rev-vdW-DF2 gives a two-dimensional (2D) nanosheet of Sn₂CuO₃ (space group P4/nmm) (1L nanosheet) a cleavage energy of 0.4 J/m2.
TPSS gives Zr₂N (space group P4₂/mnm) a density of states within about 0.4 eV of the Fermi level of 0.500 states/eV per atom.
r2SCAN predicts that wurtzite copper(I) chloride (101̄0) (space group P6₃mc) (6.6 Å thin film) (remark: doubtful: the cells may differ in a second way, such as a distortion that only some of them made, so their differences needn't come from the stated change) has an electron affinity of 3.7 eV.
PBE gives hexagonal close-packed ruthenium (112̄0) (6.8 Å thin film) a density of states within about 0.2 eV of the Fermi level of 1.582 states/eV per atom.